r2SCAN+SOC gives a cadmium dopant on a gallium site in Ba2Au6ZnGa in R-3m, no. 166 (1-in-4 replacement) (remark: doubtful: it includes the strain energy of another functional's geometry) a ΔE_sub of 0.96 eV.
DFT (LDA) gives a 2D form of Mg2Al2Se3Te2 in P-3m1, no. 164 (1 ML) an E_vac − E_VBM of 5.05 eV.
r2SCAN+rVV10 gives a neutral hydrogen interstitial in K2RuBr6 in C2/m, no. 12 (36-atom cell, chemical potentials of the pure elements) (remark: doubtful: it includes the strain energy of another functional's geometry) an energy of formation of 0.23 eV.
r2SCAN+rVV10 predicts that a nickel dopant on a platinum site in a sheet of PtPdTe3S (1-in-4 replacement) (remark: doubtful) has a work function φ of 4.55 eV.
DFT (r2SCAN) predicts that a boron dopant on a silicon site in Ba2SiSe4 in Ama2, no. 40 (1-in-4 replacement) has a net magnetic moment of the simulation cell (spin only) of 0.999 Bohr magnetons and a largest local magnetic moment (spin contribution) of 0.203 Bohr magnetons.
DFT (r2SCAN) predicts that a (110) slab of Mg3Sc4Al in P4/mmm, no. 123 (9.9 Å thick film) has a mean nearest-neighbor separation of 3.016 Å, a height difference between the highest and lowest nuclei in the film of 7.767 Å and a shortest interatomic distance of 2.912 Å.
MACE-MPA-0 (machine-learned potential) gives ordered YGa1.5Al1.5 in R-3m, no. 166 an average volume per atom of 19.5 Å3/atom.
DFT-PBEsol predicts that Li2TlCl3 in Immm, no. 71 has an effective mass of electrons of 0.55 m_0.